| formula | symmetry | theory | density of states at the Fermi level [per eV per atom] |
|---|---|---|---|
| rhombohedral PtTe$_{2}$ | R$\bar{3}$m, No. 166 | r2SCAN+rVV10 | 0.24 |
| BaLaPt4Ge4 | Pm | r²SCAN | 0.48 |
| monoclinic Ni$_{5}$Ge | C2/m, No. 12 | r²SCAN | 0.90 |
| hexagonal Al$_{3}$Au$_{2}$PtZr$_{3}$ | P$\bar{6}$2m, No. 189 | r²SCAN | 0.32 |
| ScRhSi | Pnma | r²SCAN | 0.35 |
| cubic Ga$_{4}$Ir$_{4}$Ba$_{3}$ | I$\bar{4}$3m, No. 217 | r²SCAN | 0.82 |
| SrMg5Ge2 | Immm | r²SCAN | 0.28 |
| monoclinic GaCa$_{2}$SbP | P2$_{1}$/m, No. 11 | r2SCAN+rVV10 | 0.38 |
| AgCuAs2Se4 | Fmm2 | r2SCAN+rVV10 | 0.19 |
| monoclinic Cu$_{2}$FeLa$_{6}$ | P2$_{1}$/c, No. 14 | r²SCAN | 1.03 |
| hexagonal Ni$_{2}$ScB | P6$_{2}$22, No. 180 | r²SCAN | 0.19 |
| trigonal PdFe$_{2}$Ba$_{3}$O$_{9}$ | P$\bar{3}$m1, No. 164 | r2SCAN+U | 0.60 |